We ran r2SCAN on PBEsol geometries on randomly located silicon vacancy defects (V_Si) in Si2 V1 (space group P6_222) (concentration 9% on the silicon sublattice, 5.8 per 100 sites overall) and found that its density of states at the Fermi level is 0.48 states/(eV atom). When randomly placed N atoms on C sites in TiC (space group Fm-3m) (5.8 per 100 lattice sites, or 12% of the C sites) is calculated with r2SCAN on PBEsol geometries, the density of states at the Fermi level is 0.17 states/(eV atom). We ran r2SCAN on an unsupported nanowire of diameter 0.92 nm with its axis along [111], made of Ir (space group Fm-3m) (31-atom repeat unit) (remark: a lower magnetic state may have been missed; magnetic here, unlike the bulk, perhaps spuriously; functionals differ widely on its moments) and found that its density of states at the Fermi level is 0.796 states/(eV atom). When antisite mixing between the sublattices of Al1 Cu3 (space group Pmmn) (long-range order parameter S = 0.75, with 1 fully ordered and 0 fully disordered) is calculated with r2SCAN on PBEsol geometries, the density of states at the Fermi level is 0.31 states/(eV atom) and the excess energy per atom over the defect-free crystal is 0.031 eV atom⁻¹.